{"formula": "TiPdSi", "sg": "Pnma, No. 62", "case": "Bi incorporated on the Ti sublattice, 1-in-8 replacement", "xc": "LDA", "remark": "doubtful: it includes the strain energy of another functional's geometry", "substitution energy [eV]": 4.10}
{"formula": "ScAl2CNO", "sg": "R-3m, No. 166", "case": "Ti incorporated on the Sc sublattice (next to 6 C), 1-in-6 replacement", "xc": "r2SCAN+rVV10", "remark": "doubtful: it includes the strain energy of another functional's geometry", "substitution energy [eV]": 0.66}
{"formula": "In2GaBAs4", "sg": "Pm, No. 6", "case": "Se incorporated on the As sublattice (site 7 of 8), 1-in-16 replacement", "xc": "r2SCAN", "remark": "doubtful", "substitution energy [eV]": -0.07}
{"formula": "CaY2ZrO6", "sg": "R3, No. 146", "case": "Ti incorporated on the Y sublattice (site 2 of 2), 1-in-8 replacement", "xc": "r2SCAN+D3(BJ)", "substitution energy [eV]": 2.71}